First-principles data

1. carbon dangling bond (C on a top-layer Si site, with three C neighbors) near the interface between SiO2 and the polar faces of 4H-SiC (model 4), 0.9 Å into the 4H-SiC from interface 1, the Si face, (0001), of 4H-SiC against SiO2, total charge 0, reaction: C-H + NH3 → C-NH2 + H2: RPBE (remark: one path at one site in one model; the bonds that change differ from those named; not checked against measurements) E_rel of the initial state (ref. charge-neutral passivated site alone and free NH3) 1.03 eV, transition-state energy relative to the isolated neutral passivated site and gas-phase NH3 5.05 eV, final-state energy E_FS measured from the neutral passivated site and gas-phase NH3 at infinite separation 2.13 eV